Simulation summary

the dissociation step *(CH3)2NNH2 → *N(CH3)2 + *NH2 on the (0001) facet of Ru was studied in rev-vdW-DF2 (remark: this method missed its lab check), where its ETS − EIS, with the adsorbed reactant as initial state equals 0.34 eV and its transition-state energy referenced to the vapor-phase reactant equals -1.47 eV.
Within rev-vdW-DF2, the elementary step MoCl2* + * → MoCl* + Cl* on Mo(321) (remark: this method missed its lab check) is found to have an ETS − EIS, with the adsorbed reactant as initial state of 0.17 eV.